DFT results

1. alpha-Al2O3 (R-3c), complex of an O self-interstitial and a substitutional C impurity at the Al site, charge 0, spin 1/2, about C1 symmetry, nucleus: Al with 6 O at 1.81 to 2.08 Å, 1.88 Å from the atom with the most spin: HSE (remark: this charge is never the stable one; the isotropic part lacks core polarization) isotropic ²⁷Al hyperfine coupling a -16.9 MHz, axial ²⁷Al hyperfine coupling b (A∥ = a + 2b) 1.09 MHz
2. AlN, Al-on-N antisite defect, charge 0, spin 1, about C3v symmetry, nucleus: Al with 3 N at 1.90 Å and 1 Al at 2.29 Å, 2.29 Å from the atom with the most spin: DD-PBE0 on HSE06 geometries (remark: the isotropic part lacks core polarization) isotropic ²⁷Al hyperfine coupling a -19.2 MHz, axial ²⁷Al hyperfine coupling b (A∥ = a + 2b) -0.95 MHz